Computed values

PET-MAD-S 1.6 (machine-learned potential) run on NbAs₂ (C2/m) finished: formation energy = -0.6 eV per atom